DFT results

* NbWSSe$_{3}$ in P3m1, no. 156, Bi replacing Se (Bi$_{\mathrm{Se}}$) (site 2 of 3), 8.33% Bi substitution: LDA (remark: doubtful) DOS near E$_{F}$ (about ±0.4 eV) 0.502 states/eV per atom
* W2MoVS8 in Pmm2: GGA-PBE DOS near E$_{F}$ (about ±0.4 eV) 0.243 states/eV per atom
* Au$_{3}$Cu in P4/mmm, no. 123, Pd replacing Au (Pd$_{\mathrm{Au}}$) (site 1 of 2), (001)-oriented, in-plane biaxial strain of +1.5%, 1 of 24 sites doped: GGA-PBE DOS near E$_{F}$ (about ±0.4 eV) 0.287 states/eV per atom
* ordered Sn$_{0.375}$Ge$_{0.625}$ in Cm, no. 8: SCAN DOS near E$_{F}$ (about ±0.4 eV) 0.164 states/eV per atom
* Ta$_{2}$WMoC$_{4}$ in C2, no. 5: r²SCAN DOS near E$_{F}$ (about ±0.4 eV) 0.517 states/eV per atom
* NiRuSi4 in P4/mmm: optB88-vdW (remark: doubtful) DOS near E$_{F}$ (about ±0.4 eV) 0.363 states/eV per atom
* Fe$_{2}$Pt$_{3}$PdNi$_{2}$ in Cmmm, no. 65, Au replacing Pt (Au$_{\mathrm{Pt}}$) (next to 4 Fe, 4 Ni and 4 Pt), 8.33% Au substitution: GGA-PBE DOS near E$_{F}$ (about ±0.4 eV) 0.936 states/eV per atom, near-E$_{F}$ spin polarization -52.29 %, cell spin magnetic moment 37.6 μB, largest single-site spin moment (m$_{max}$) 3.216 μB
* Zr$_{3}$CN$_{2}$ in I4/mmm, no. 139, neutral Zr vacancy defect (Vac$_{\mathrm{Zr}}$) (next to 1 C and 5 N), 30-atom simulation cell: RPBE DOS near E$_{F}$ (about ±0.4 eV) 0.227 states/eV per atom